Simulation summary

* rhombohedral Ta3Sb2 in R-3m, at the lattice parameters of V3Sb2: PBE computed band gap 0.00 eV
* rhombohedral YGa3O6 in R3, -3% biaxial (0001) strain at constant perpendicular cell length: r2SCAN+D3(BJ)-ATM computed band gap 4.26 eV
* wurtzite Si0.5Ge0.5 in P6_3mc, +1% [1-100] uniaxial strain: GW (G0W0@PBEsol) computed band gap 0.77 eV; vs measured: Si0.5Ge0.5 (alloy, amorphous): optical gap = 1.43 eV (film, hydrogenated a-Si,Ge:H, about 50 at.% Ge, magnetron sputtered, Tauc plot)
* rhombohedral ZnAu2PbSn2 in R3m, at the lattice parameters of MgAu2PbSn2: r2SCAN computed band gap 0.00 eV
* Ba4HfO6 in R-3c: PBE computed band gap 3.21 eV
* orthorhombic ordered CdSe0.25Te0.75 in Pmm2, (100)-plane biaxial strain: -4.5%: r2SCAN computed band gap 0.88 eV
* thortveitite (Sc2Si2O7) in C2/m, (001)-plane biaxial strain: -1%: PBE computed band gap 4.33 eV
* rhombohedral ordered InGa0.5Al0.5O3 in R3, +3% [0001] uniaxial strain: HSE06@PBE computed band gap 3.36 eV